Compound & Symmetry & Case & Theory & Remark & Result \\
\hline
Be2H3BO5 & P1, triclinic & two-dimensional structure, 1 layer & rVV10 & - & computed direct band gap 3.197 eV \\
Ta4N5 & - & (100) surface slab, about 14 Å thick, with O for the outermost N & r2SCAN & - & computed Eg 0.00 eV \\
AgPd5Al9 & R3 & - & r2SCAN+SOC & doubtful: it includes the strain energy of another functional's geometry & ΔH_mix relative to Ag2Al3 (P-3m1) and Pd2Al3 (P-3m1) -19.05 meV per atom \\
Ca2SF2(11-20) surface & P-3m1, trigonal & 9.7 Å film & HSE06 & - & EA 1.29 eV \\